First-principles data

PZT 50/50 in R3m, #160, W at the Ti position (W_Ti)
functional: HSE06 hybrid DFT
remark: this charge state isn't settled
distance from the W atom to its nearest neighbour, O (charge +2): 1.84 Å
displacement of the W atom from the lattice site (charge +2): 0.07 Å
distance from the W atom to its nearest neighbour, O (charge -4): 1.96 Å
displacement of the W atom from the lattice site (charge -4): 0.11 Å

non-crystalline Ta2O5 with 4.7 surface OH groups per square nanometer, Hf(NO3)4 adsorbed, surface cell area 1.27 nm²
functional: transition-state theory on HSE06-D3(BJ)//r2SCAN+rVV10
remark: not checked against measurements; one patch of a glass that a learned potential made; the slab has a lower form
Arrhenius activation energy of molecular desorption (250 °C): 2.37 eV
log10 of the rate constant of molecular desorption in s⁻¹ (150 °C): -7.8
log10 of the rate constant of molecular desorption in s⁻¹ (250 °C): -2.4
log10 of the rate constant of molecular desorption in s⁻¹ (350 °C): 1.3
log10 of the rate constant of molecular desorption in s⁻¹ (450 °C): 3.9

aqueous [MoO2(C6H4O2)(OH)(H2O)]⁻, distorted octahedral, singlet, ligand bound by 2 phenolic O; ligand, in any protonation state: catecholate
functional: ωB97M-V/SMD//B3LYP-D4 with no outer waters
lowest Wiberg bond order from Mo to the ligand's phenolic O: 0.43
highest Wiberg bond order from Mo to the ligand's phenolic O: 0.61
lowest Wiberg bond order from Mo to oxo: 1.64
highest Wiberg bond order from Mo to oxo: 1.65
Wiberg bond order from Mo to hydroxide: 0.74
Wiberg bond order from Mo to water: 0.11

aqueous cleavage of the Si-B bond of Si(OH)3-BH3⁻ (a cluster model of boron-doped silicon) by water, model with 3 extra explicit waters, reacting directly in pure water without forming an adduct
functional: ωB97M-V/SMD//B3LYP-D4
remark: this method missed its lab check
Gibbs energy of the reactant complex relative to the separated reactants (25 °C): 13.7 kJ/mol
Gibbs energy of the first transition state relative to the separated reactants (2 H transfers, 25 °C): 145.5 kJ/mol
Gibbs energy of the first intermediate relative to the separated reactants (with the bond whole, 25 °C): 73.4 kJ/mol
Gibbs energy of the second transition state relative to the separated reactants (2 H transfers, 25 °C): 73.6 kJ/mol
Gibbs energy of the second intermediate relative to the separated reactants (with the bond whole, 25 °C): 32.9 kJ/mol
Gibbs energy of the third transition state relative to the separated reactants (Si-O forms, Si-B breaks and 3 H transfers, 25 °C): 62.2 kJ/mol

gaseous Sc(NH2), name: amidoscandium
functional: CCSD(T)//ωB97X-D3(BJ)
remark: not checked against measurements; spin-contaminated
adiabatic ionization energy: 6.49 eV
vertical electron affinity: 0.21 eV
adiabatic electron affinity: 0.36 eV

wurtzite aluminum nitride in P63mc, #186, Fe at the Al position (Fe_Al), neutral defect with 5 unpaired electrons, concentration 1 × 10²⁰ cm⁻³
functional: HSE06 (partly with r2SCAN force constants) + T-matrix and Boltzmann transport
remark: the same calculation in r2SCAN missed its lab check; leaves out scattering by the defect's spin or reorientation
mean phonon-defect scattering rate (2 THz): 0.24 ns⁻¹
mean phonon-defect scattering rate (3 THz): 1.6 ns⁻¹
mean phonon-defect scattering rate (4 THz): 8.3 ns⁻¹
mean phonon-defect scattering rate (6 THz): 160 ns⁻¹
mean phonon-defect scattering rate (8 THz): 64 ns⁻¹
mean phonon-defect scattering rate (12 THz): 55 ns⁻¹

dissociative electron attachment to gas-phase FeF2(CO)3 yielding F⁻ and FeF(CO)3
functional: PBE0-D3(BJ)//ωB97X-D3(BJ)
remark: not checked against measurements; a ground state's spin is unsure
thermochemical threshold energy at 0 K: 0.51 eV

reaction of adsorbed H2 with adsorbed Br to give adsorbed HBr and adsorbed H on the Si-terminated (112) surface of tetragonal WSi2
functional: optB88-vdW//rev-vdW-DF2
remark: the same calculation in rev-vdW-DF2 missed its lab check
activation barrier from the separately adsorbed reactants: 1.10 eV

macedonite (PTO), Cr at the Pb position (Cr_Pb)
functional: HSE06 hybrid DFT
remark: less sure for a partly filled d or f shell; the host's gap is unsure; this method missed its lab check
transition level above valence band (+3/+1): 0.76 eV
transition level below conduction band (+3/+1): 2.39 eV
transition level above valence band (+1/0): 1.23 eV
transition level below conduction band (+1/0): 1.92 eV

near-interface N dangling bond back-bonded to three Ga for SiO2 on polar Al0.25Ga0.75N faces, 0.9 Å into the Al0.25Ga0.75N from interface 2, the N face, (000-1), of Al0.25Ga0.75N against SiO2, total charge 0, reaction: N• + H2 → N-H + H
functional: HISS
remark: one path at one site in one model; not checked against measurements
reaction energy (final less initial state): -0.44 eV

amorphous InGaZnO4 (cooled at 3 K/ps), In atom (bonded to 5 O at 2.07 to 2.24 Å), defect-free, quenched sample 1
functional: HSE06 on r2SCAN geometries
remark: such values missed their lab check, which had only other elements; a learned potential made the glass
quadrupole coupling C_Q of ¹¹⁵In: -153 MHz

Zr(NMe2)4 adsorbed on hydroxylated bixbyite Y2O3(111), with 3.1 bridging OH per nm², coverage 0.52 per nm², intact
functional: ωB97M-V//r2SCAN+rVV10
remark: not checked against measurements
adsorption energy (negative if bound): -2.70 eV

the reaction Al(CH3)2* → Al(CH3)* + CH3* on Al-terminated θ-CuAl2(001)
functional: harmonic transition-state theory on rev-vdW-DF2
remark: this method missed its lab check on barriers
log10 of the forward rate constant in s⁻¹ (200 °C): 12.0
log10 of the forward rate constant in s⁻¹ (300 °C): 12.1
log10 of the forward rate constant in s⁻¹ (400 °C): 12.2
log10 of the backward rate constant in s⁻¹ (300 °C, per site at unit coverages): 9.2

gas-phase dissociative ionization e⁻ + GeCl3(SMe) → GeCl3⁺ + SMe + 2 e⁻
functional: ωB97M-V//ωB97X-D3(BJ)
remark: not checked against measurements
thermochemical threshold energy at 0 K: 11.51 eV

fluorinated monoclinic HfO2(-111), with 18.3 F per nm², one impact of a neutral 5 eV Cl atom, incident along the normal, on a line that passes 1.14 Å from F 1.0 Å above the top and 1.30 Å from Hf 0.5 Å below the top, slab at 0 K
functional: r2SCAN molecular dynamics
remark: one trajectory, not a mean
greatest depth of the Cl (below the host's highest atom, negative above it): -1.28 Å
closest approach of the projectile to any F atom: 1.88 Å
closest approach of the projectile to any Hf atom: 2.28 Å
closest approach of the projectile to any O atom: 2.21 Å

nickel monoaluminide in Pm-3m, #221, [100] compression with full transverse and shear relaxation
functional: r2SCAN meta-GGA
remark: past the first instability in r2SCAN
distance between the Ni-Ni neighbours that the load stretches most (at 24% compressive strain): 3.117 Å
distance between the Ni-Ni neighbours that the load stretches most (at 26% compressive strain): 3.142 Å
distance between the Ni-Ni neighbours that the load stretches most (at 28% compressive strain): 3.174 Å
distance between the Ni-Ni neighbours that the load stretches most (at 30% compressive strain): 3.225 Å